Compound & Method & Barrier height from the adsorbed reactant to the transition state [eV] \\
\hline
the reaction RuI3* → RuI2* + I* on Ru(0001) & RPBE//rev-vdW-DF2 & 0.09 \\